{"formula": "bare (0001) face of ruthenium", "case": "reaction Ru(dmbd)(CO)3 → Ru(dmbd)(CO)2* + CO* (Ru(dmbd)(CO)3 = tricarbonyl(2,3-dimethylbutadiene)ruthenium) at a full inhibitor layer of butanal (bound by butanal → C4H7O* + ½ H2; 3.8 per nm²), less one molecule per cell,, 1.57 nm² supercell", "xc": "r2SCAN+rVV10", "remark": "an unconfirmed saddle; the inhibitors move aside, over an unknown barrier", "atoms-in-molecules (AIM) charge of the reacting C atom at the transition state [e]": 0.47}